ωB97M-V//ωB97X-D3(BJ) gives the gas-phase proton-transfer reaction W(CH3O)2F4 + CH3OH → W(CH3O)3F3 + HF an Eckart transmission coefficient for the highest-energy transition state at 100 °C of 1.1, an Eckart transmission coefficient for the highest-energy transition state at 200 °C of 1, an Eckart transmission coefficient for the highest-energy transition state at 300 °C of 1 and an Eckart transmission coefficient for the highest-energy transition state at 400 °C of 1.
ωB97M-V//ωB97X-D3(BJ) predicts that the gas-phase abstraction Rh(Me-amd)(CO)2 + O → Rh(CH3NC(CH2)NCH3)(CO)2 + OH (Me-amd: N,N'-dimethylacetamidinate) has an Eckart transmission coefficient for the highest-energy transition state at 100 °C of 1, an Eckart transmission coefficient for the highest-energy transition state at 200 °C of 1, an Eckart transmission coefficient for the highest-energy transition state at 300 °C of 1 and an Eckart transmission coefficient for the highest-energy transition state at 400 °C of 1.
ωB97M-V//ωB97X-D3(BJ) predicts that the gas-phase oxidative addition Ir(acac)(cod) + SiH2Cl2 → Ir(SiH2Cl)(acac)(cod)Cl (acac: acetylacetonate, cod: 1,5-cyclooctadiene) has an Eckart transmission coefficient for the highest-energy transition state at 100 °C of 1, an Eckart transmission coefficient for the highest-energy transition state at 200 °C of 1, an Eckart transmission coefficient for the highest-energy transition state at 300 °C of 1 and an Eckart transmission coefficient for the highest-energy transition state at 400 °C of 1.
ωB97M-V//ωB97X-D3(BJ) gives the gas-phase silylation Sc(Me-amd)Cp2 + SiH4 → Sc(Me-amd)(SiH3)Cp + CpH (Me-amd: N,N'-dimethylacetamidinate) an Eckart transmission coefficient for the highest-energy transition state at 100 °C of 1, an Eckart transmission coefficient for the highest-energy transition state at 200 °C of 1, an Eckart transmission coefficient for the highest-energy transition state at 300 °C of 1 and an Eckart transmission coefficient for the highest-energy transition state at 400 °C of 1.
ωB97M-V//ωB97X-D3(BJ) (ωB97X-V for some structures) gives the exchange reaction Co(CH2CHCH2)(CO)3(g) + BCl3(g) → CoCl(CO)3(g) + BCl2CH2CHCH2(g) an Eckart tunneling correction factor for the highest transition state on the singlet pathway at 100 °C of 1, an Eckart tunneling correction factor for the highest transition state on the singlet pathway at 200 °C of 1, an Eckart tunneling correction factor for the highest transition state on the singlet pathway at 300 °C of 1 and an Eckart tunneling correction factor for the highest transition state on the singlet pathway at 400 °C of 1.
ωB97M-V//ωB97X-D3(BJ) gives the gas-phase CpH-elimination reaction Rh(cod)Cp + PH3 → Rh(PH2)(cod) + CpH (cod: 1,5-cyclooctadiene) an Eckart transmission coefficient for the highest-energy transition state at 100 °C of 1, an Eckart transmission coefficient for the highest-energy transition state at 200 °C of 1, an Eckart transmission coefficient for the highest-energy transition state at 300 °C of 1 and an Eckart transmission coefficient for the highest-energy transition state at 400 °C of 1.
ωB97M-V//ωB97X-D3(BJ) gives the gas-phase oxidative addition Ru(cod)(CO)2 + H2O → RuH(cod)(OH)(CO)2 (cod: 1,5-cyclooctadiene) an Eckart transmission coefficient for the highest-energy transition state at 100 °C of 4.1, an Eckart transmission coefficient for the highest-energy transition state at 200 °C of 2.2, an Eckart transmission coefficient for the highest-energy transition state at 300 °C of 1.7 and an Eckart transmission coefficient for the highest-energy transition state at 400 °C of 1.5.
ωB97M-V//ωB97X-D3(BJ) gives the gas-phase protolysis Rh(EtCp)(chd) + CH3OH → Rh(CH3O)(chd) + EtCpH (EtCpH: 1-ethylcyclopentadiene, chd: 1,3-cyclohexadiene) an Eckart transmission coefficient for the highest-energy transition state at 100 °C of 1, an Eckart transmission coefficient for the highest-energy transition state at 200 °C of 1, an Eckart transmission coefficient for the highest-energy transition state at 300 °C of 1 and an Eckart transmission coefficient for the highest-energy transition state at 400 °C of 1.
ωB97M-V//ωB97X-D3(BJ) predicts that the gas-phase proton-transfer reaction WF3I3 + HI → WF2I4 + HF has an Eckart transmission coefficient for the highest-energy transition state at 100 °C of 1.4, an Eckart transmission coefficient for the highest-energy transition state at 200 °C of 1.2, an Eckart transmission coefficient for the highest-energy transition state at 300 °C of 1.1 and an Eckart transmission coefficient for the highest-energy transition state at 400 °C of 1.1.
ωB97M-V//ωB97X-D3(BJ) predicts that the gas-phase protolysis Rh(CH2CHCHCH2)Cp + CH3C(O)OH → Rh(CH2CHCHCH2)(CH3C(O)O) + CpH has an Eckart transmission coefficient for the highest-energy transition state at 100 °C of 3.9, an Eckart transmission coefficient for the highest-energy transition state at 200 °C of 2.3, an Eckart transmission coefficient for the highest-energy transition state at 300 °C of 1.8 and an Eckart transmission coefficient for the highest-energy transition state at 400 °C of 1.5.
ωB97M-V//ωB97X-D3(BJ) predicts that the gas-phase protolysis Al(CH3)2Cl + CH3CH(CH3)OH → Al(CH3CH(CH3)O)(CH3)Cl + CH4 has an Eckart transmission coefficient for the highest-energy transition state at 100 °C of 1, an Eckart transmission coefficient for the highest-energy transition state at 200 °C of 1, an Eckart transmission coefficient for the highest-energy transition state at 300 °C of 1 and an Eckart transmission coefficient for the highest-energy transition state at 400 °C of 1.
ωB97M-V//ωB97X-D3(BJ) gives the gas-phase oxidative-addition pathway from RhH(PF3)3 + NH3 to RhH2(NH2)(PF3)3 an Eckart tunneling correction factor for the highest transition state on the singlet pathway at 100 °C of 1, an Eckart tunneling correction factor for the highest transition state on the singlet pathway at 200 °C of 1, an Eckart tunneling correction factor for the highest transition state on the singlet pathway at 300 °C of 1 and an Eckart tunneling correction factor for the highest transition state on the singlet pathway at 400 °C of 1.
ωB97M-V//ωB97X-D3(BJ) predicts that the protolytic cleavage of a ligand from SnCl4 by (CH3)2NNH2 yielding Sn(CH3N(CH3)NH)Cl3 and HCl in the gas phase has an Eckart transmission coefficient for the highest-energy transition state at 100 °C of 1, an Eckart transmission coefficient for the highest-energy transition state at 200 °C of 1, an Eckart transmission coefficient for the highest-energy transition state at 300 °C of 1 and an Eckart transmission coefficient for the highest-energy transition state at 400 °C of 1.
ωB97M-V//ωB97X-D3(BJ) gives the oxygen-transfer redox reaction IrCl(CO)3(g) + N2O(g) → IrOCl(CO)3(g) + N2(g) an Eckart transmission coefficient for the highest-energy transition state at 100 °C of 1.3, an Eckart transmission coefficient for the highest-energy transition state at 200 °C of 1.2, an Eckart transmission coefficient for the highest-energy transition state at 300 °C of 1.1 and an Eckart transmission coefficient for the highest-energy transition state at 400 °C of 1.1.
ωB97M-V//ωB97X-D3(BJ) predicts that the gas-phase ligand exchange Ta((CH3)3CN)(N(CH3)2)3 + SiH2I2 → Ta((CH3)3CN)(N(CH3)2)2I + SiH2IN(CH3)2 has an Eckart transmission coefficient for the highest-energy transition state at 100 °C of 1, an Eckart transmission coefficient for the highest-energy transition state at 200 °C of 1, an Eckart transmission coefficient for the highest-energy transition state at 300 °C of 1 and an Eckart transmission coefficient for the highest-energy transition state at 400 °C of 1.
ωB97M-V//ωB97X-D3(BJ) gives the gas-phase ligand exchange HfI4 + BCl3 → HfClI3 + BCl2I an Eckart transmission coefficient for the highest-energy transition state at 100 °C of 1, an Eckart transmission coefficient for the highest-energy transition state at 200 °C of 1, an Eckart transmission coefficient for the highest-energy transition state at 300 °C of 1 and an Eckart transmission coefficient for the highest-energy transition state at 400 °C of 1.
ωB97M-V//ωB97X-D3(BJ) gives the gas-phase proton-transfer reaction Nb(OH)F4 + H2O → Nb(OH)2F3 + HF an Eckart transmission coefficient for the highest-energy transition state at 100 °C of 1, an Eckart transmission coefficient for the highest-energy transition state at 200 °C of 1, an Eckart transmission coefficient for the highest-energy transition state at 300 °C of 1 and an Eckart transmission coefficient for the highest-energy transition state at 400 °C of 1.